{"formula": "Sr4Te3S", "sg": "P2/c", "case": "(10-1) surface, ending in Sr over Sr2Te3S", "xc": "r2SCAN+rVV10", "Δz of surface Sr (positive away from the slab center) [Å]": -0.19}
{"formula": "YGaS3", "sg": "Ama2", "case": "v_{Ga} center", "xc": "r2SCAN+rVV10 with HSE06 band edges", "remark": "further charges may be stable", "charge-state transition level (+3/+1) referenced to the VBM [eV]": 0.33, "charge-state transition level (+3/+1) under the CBM [eV]": 2.52, "charge-state transition level (+1/−1) referenced to the VBM [eV]": 1.46, "charge-state transition level (+1/−1) under the CBM [eV]": 1.39, "charge-state transition level (−1/−2) referenced to the VBM [eV]": 2.01, "charge-state transition level (−1/−2) under the CBM [eV]": 0.83}
{"formula": "LiZnPO4(100) surface", "sg": "Pna2_1", "case": "LiZnO2 termination above O, from the bulk band edges", "xc": "HSE06", "VBM depth below vacuum [eV]": 8.1}
{"formula": "β-Si3N4", "case": "Mg_{Si}–Mg_{Si} complex", "xc": "PBE0", "binding energy of the complex (positive means attraction) for Mg_{Si}^{-1} + Mg_{Si}^{-1} → (Mg_{Si}–Mg_{Si})^{-2} [eV]": 0.25, "binding energy of the complex (positive means attraction) for Mg_{Si}^{-2} + Mg_{Si}^{-1} → (Mg_{Si}–Mg_{Si})^{-3} [eV]": -0.65}
{"formula": "Cu2Ga2SeS3(11-1) surface", "sg": "C2", "case": "GaS2 termination above Cu, from the bulk band edges", "xc": "HSE06", "EA [eV]": 4.0}
{"formula": "K4CdCl6", "sg": "R-3c", "case": "(11-20) surface, ending in 2 K over 2 Cl, from the bulk band edges", "xc": "r2SCAN+rVV10", "EA [eV]": 1.6}
{"formula": "AgBi3O2(PO4)2", "sg": "P1", "case": "F on O's site, site 1a at 0.82 0.35 0.01", "xc": "r2SCAN with HSE06 band edges", "ZPL position for hole capture by a center of charge 0 [eV]": 2.72, "Franck-Condon shift dFC for capture of a hole by a center of charge 0 [eV]": 1.37, "avg. phonon energy (h⁺ capture at q = 0) [meV]": 40, "lower limit on the Huang–Rhys factor for hole capture by a center of charge 0": 34.3, "classical barrier height Eb for nonradiative h⁺ capture at q = 0 [eV]": 0.33, "luminescence peak if a centre of charge 0 captures a hole radiatively [eV]": 1.35}
{"formula": "Bi4Ge0.2Sn0.8Te7", "sg": "P-3m1", "case": "random alloy", "xc": "r2SCAN+rVV10", "enthalpy of formation [eV atom⁻¹]": -0.3}
{"formula": "bixbyite In2O3", "sg": "Ia-3", "case": "F_{i}–Zr_{In} complex", "xc": "r2SCAN", "remark": "F_i can rearrange into a lower defect", "binding energy of the complex (positive means attraction) for Zr_{In}^{+1} + F_{i}^{0} → (Zr_{In}–F_{i})^{+1} [eV]": 0.49, "binding energy of the complex (positive means attraction) for Zr_{In}^{+1} + F_{i}^{-1} → (Zr_{In}–F_{i})^{0} [eV]": 0.76}
{"formula": "fergusonite LuTaO4", "sg": "C2/c", "case": "self-trapped hole (STH)", "xc": "r2SCAN", "stabilisation energy of the self-trapped state [eV]": 0.37, "energy level above the valence band maximum [eV]": 1.35, "distortion energy E_dist [eV]": 0.98, "barrier height for site-to-site hopping [eV]": 0.14}
{"formula": "Ag2ZnO4", "sg": "I4_1/a", "case": "v_{O} center", "xc": "r2SCAN with HSE06 band edges", "remark": "further charges may be stable; The perfect crystal gains by a distortion that a defect or a carrier set off in another calculation, so it is probably unstable at 0 K, and these numbers are for the undistorted form", "number of unpaired electrons in the +1 charge state": 1, "number of unpaired electrons in the 0 charge state": 0.00, "number of unpaired electrons in the -1 charge state": 1, "number of unpaired electrons in the -2 charge state": 0.00}
{"formula": "RhPBr2", "sg": "P3m1", "xc": "r2SCAN+rVV10", "enthalpy of formation [eV atom⁻¹]": -0.6}
{"formula": "SrCaCoF7(010) surface", "sg": "Pnma", "case": "F termination above F and SrCaCoF3", "xc": "r2SCAN+U", "surface energy γ̄ (mean of top and bottom surfaces) [J/m²]": 0.40, "offset of occupied surface levels above the VB edge [eV]": 0.55, "half the trace of the mean surface stress tensor (tensile positive) [N/m]": 0.7}
{"formula": "K3AlAs2", "sg": "P-1", "case": "As_{Al} center, site 2i at 0.43 0.28 0.08, in the growth that favours it most", "xc": "r2SCAN+rVV10 with HSE06 band edges", "remark": "further charges may be stable", "defect formation energy with EF halfway between the VBM and CBM [eV]": 0.47}
{"formula": "PbAs2O6", "sg": "P-31m", "case": "N_{O} center, in the growth that favours it most", "xc": "r2SCAN with HSE06 band edges", "defect formation energy with EF halfway between the VBM and CBM [eV]": 3.13}
{"formula": "ZnNi4O5(010) surface", "sg": "C2/m", "case": "ZnNi4O5 termination above ZnNi4O5", "xc": "r2SCAN+U", "surface energy γ [J/m²]": 2.1}